First-principles data

HSE06-D3(BJ)//r2SCAN+rVV10 with a ωB97M-V cluster correction run on Ge(100)-(2×1), with one H on each dimer atom, etch step (*Ge)2(*GeH)Ge(OH) + H2O(g) + NH3(g) → (*Ge)2Ge(OH)2 + *GeH2 + NH3(g) (H2O breaking the Ge-Ge dimer bond, with NH3 as the proton's relay), 1.28 nm² cell (remark: not checked against measurements; other bonds change too) finished: E(separated products) − E(separated reactants) = -0.29 eV, relative energy of the adsorbed product state (separated reactants = 0) = -0.73 eV, desorption energy of the gas-phase product = 0.45 eV
r2SCAN+rVV10//rev-vdW-DF2 run on c-[CCCH₂CHCHCHCHCH]* + O* → c-[CCCH₂CHCCHCHCH]* + OH* on Rh(100) (remark: not checked against measurements) finished: ΔrE for separately adsorbed species = -0.01 eV
RPBE//rev-vdW-DF2 run on dissociation of adsorbed Hf(NH₃)Cl₂ into adsorbed Hf(NH₃)Cl and Cl on the Hf/N-terminated HfN(100) surface (remark: this method puts whole depositions too far uphill) finished: ΔrE for separately adsorbed species = 0.61 eV
RPBE//r2SCAN+rVV10 run on otherwise clean Si(001)-2×1, strained by +3.0% in its plane, reaction SiH2Cl* → SiH2* + Cl* (decomposition of an adsorbed fragment; the group's Cl moves to a surface Si atom that is three or more bonds from its site, and its Si atom bonds to a surface Si atom that is two bonds from its site) at the two atoms of one dimer (Si-SiH2Cl and Si-Cl), 2.51 nm² cell (remark: not checked against measurements; a bare dimer is flat rather than buckled in some state; on this stretched face a flat dimer may be lower; the path was followed in a higher electronic state; the reference surface relaxed to a lower form) finished: ΔrE = -0.21 eV
optB88-vdW//rev-vdW-DF2 run on surface reaction cyclo[CH₂CH₂CH₂CH₂CH₂CH₂](ads) → cyclo[CH₂CH₂CH₂CH₂CH₂CH](ads) + H(ads) on Ir(100) (remark: not checked against measurements) finished: ΔrE for separately adsorbed species = -0.23 eV
RPBE//rev-vdW-DF2 run on elementary step TiF₄* + H* → TiF₃* + HF* on Si/Ti-terminated Ti₅Si₃(0001) (remark: this method puts whole depositions too far uphill; the program warned about an electronic state) finished: ΔrE for separately adsorbed species = 1.89 eV
rev-vdW-DF2 run on the reaction Al(CH3CH(CH2)CH3)2(Cp)* → Al(CH3CH(CH2)CH3)2* + (Cp)* on Al/Cu-terminated θ-CuAl2(101) (remark: this method puts whole depositions too far uphill) finished: ΔrE for separately adsorbed species = -0.22 eV
rev-vdW-DF2 on r2SCAN+rVV10 geometries run on In₂O₃ glass, reaction In-O + H2S → In-SH + H-O of one molecule with one In-O bond, at a typical 2.14 Å bond making In–O–In angles of 100° and 118°, target In bonded to 6 O, leaving O to 3 In (remark: the same calculation in r2SCAN+rVV10 missed its lab check on reaction energies; a learned potential made the glass; other bonds change too; the search is unsure in glasses with a metal; the molecule falls apart with no barrier; the attacked bond doesn't fully break) finished: ΔrE relative to the infinitely separated molecule and glass, negative if exoergic = 2.76 eV
optB88-vdW//rev-vdW-DF2 run on isomerization of the cyclic adsorbate cyclo[C(O)CCHCH₂CHCCH₂CH₂]* to ring-opened CCHCH₂CHCCH₂CH₂CO* on Pt(111) (remark: not checked against measurements) finished: ΔrE for separately adsorbed species = -0.66 eV
ωB97M-V//r2SCAN+rVV10 run on α-cristobalite SiO2(101) with 4.9 single silanols per nm², reaction O-V(NEtMe)3* → O-VH(NEtMe)2* + MeN=CHMe (β-hydride elimination; following O-H* + V(NEtMe)4 → O-V(NEtMe)3* + HNEtMe; the grafted V is bonded to one O of the surface), 1.63 nm² cell (remark: not checked against measurements) finished: reaction energy to the separated products = 2.14 eV, ΔEr to the adsorbed product state, prior to desorption = 1.36 eV, product desorption energy = 0.78 eV
optB88-vdW//rev-vdW-DF2 run on CH₂NCH₂* → CH₂NCH* + H* on Al/Cu-terminated η2-CuAl(001) (axes b < c < a) (remark: not checked against measurements) finished: ΔrE for separately adsorbed species = 0.43 eV
HSE06-D3(BJ)//r2SCAN+rVV10 with a ωB97M-V cluster correction run on hydrogen-passivated (2×1) reconstruction of the germanium (001) surface, outside the reaction site, reaction CH3* + H* → CH4(g) (recombinative desorption) at neighbouring atoms of two dimers in one row (Ge-CH3 and Sn-H), cell cross-section 2.56 nm² parallel to the surface (remark: not checked against measurements) finished: reaction energy to the separated products = 1.04 eV, ΔEr to the adsorbed product state, prior to desorption = 0.84 eV, product desorption energy = 0.20 eV